Compound; Symmetry; Functional; Result
orthorhombic SrY₂ZnO₅; Pnma; PET-MAD, harmonic, on a structure that the potential relaxed and DFT didn't; "lowest zone-center optical phonon frequency (MLIP, imaginary shown as negative) -66 cm⁻¹; maximum phonon frequency at Γ from a machine-learned interatomic potential (no NAC) 636 cm⁻¹; lowest phonon frequency at cell-doubling wavevectors from a machine-learning potential (negative if imaginary) -61 cm⁻¹; imaginary soft-mode frequency from an ML potential (most negative value, 0 if none) -66 cm⁻¹; highest phonon wavenumber calculated with a machine-learning force field 648 cm⁻¹"
orthorhombic GaC₃N₅; Pmmn; PET-MAD, harmonic, on a structure that the potential relaxed and DFT didn't; "lowest zone-center optical phonon frequency (MLIP, imaginary shown as negative) 23 cm⁻¹; maximum phonon frequency at Γ from a machine-learned interatomic potential (no NAC) 1656 cm⁻¹; lowest phonon frequency at cell-doubling wavevectors from a machine-learning potential (negative if imaginary) 8 cm⁻¹; imaginary soft-mode frequency from an ML potential (most negative value, 0 if none) 0 cm⁻¹; highest phonon wavenumber calculated with a machine-learning force field 1670 cm⁻¹; average phonon frequency from a machine-learning interatomic potential 726 cm⁻¹"
CrSi3; P21/m; PET-MAD, harmonic, on a structure that the potential relaxed and DFT didn't; "lowest zone-center optical phonon frequency (MLIP, imaginary shown as negative) -50 cm⁻¹; maximum phonon frequency at Γ from a machine-learned interatomic potential (no NAC) 527 cm⁻¹; lowest phonon frequency at cell-doubling wavevectors from a machine-learning potential (negative if imaginary) -50 cm⁻¹; imaginary soft-mode frequency from an ML potential (most negative value, 0 if none) -50 cm⁻¹; highest phonon wavenumber calculated with a machine-learning force field 538 cm⁻¹"
monoclinic ScTiPt₂; P2₁/m; PET-MAD, harmonic, on a structure that the potential relaxed and DFT didn't; "lowest zone-center optical phonon frequency (MLIP, imaginary shown as negative) 72 cm⁻¹; maximum phonon frequency at Γ from a machine-learned interatomic potential (no NAC) 280 cm⁻¹; lowest phonon frequency at cell-doubling wavevectors from a machine-learning potential (negative if imaginary) 46 cm⁻¹; imaginary soft-mode frequency from an ML potential (most negative value, 0 if none) 0 cm⁻¹; highest phonon wavenumber calculated with a machine-learning force field 282 cm⁻¹; average phonon frequency from a machine-learning interatomic potential 154 cm⁻¹"